{"compound": "KAu2Bi2", "space_group": "I4/mmm", "system": "no spin", "method": "r2SCAN meta-GGA", "volume [Å3/atom]": 29.5}